When Ge4 Li8 Mn3 O15 in No. 8 is calculated with HSE06, the theoretical smallest valence-to-conduction band separation at the same k-point is 2.77 eV, the ρ_calc is 3.69 g/cm^3 and the formation energy with respect to competing phases is 43 meV per atom.